Crystal, Symmetry, System, Functional, Result, observed
In4NPSb2, R3m, -, PET-MAD-S 1.6 (machine-learned potential), shear modulus (Hill average) 18.31 GPa; Young's modulus (Hill average) 49.42 GPa; elastic constant C11 73.68 GPa; elastic constant C12 42.57 GPa; elastic constant C13 38.39 GPa; elastic constant C33 113.2 GPa, -
ZnO, P3m1, +2.4% uniaxial strain along [11-20], DD-RSH-CAM, theoretical band gap 3.19 eV, unstrained ZnO (phase not stated): band gap 3.2 eV (probably optical gap)